We ran HSE06 on N on O's site next to Ta on Hf's site in HfO2 (space group Pca21) (charge +1, spin 1/2, on the O site with 3 Hf at a mean 2.10 Å, about C1 symmetry, nucleus: Hf with 6 O at 2.03 to 2.24 Å and 1 N at 2.26 Å, 2.26 Å from the atom with the most spin) (remark: the electron may be partly the host's own) and found that its Voronoi spin population of the atom is -0.006 electrons and its atomic d spin population ρd (PAW sphere) is -0.007 electrons.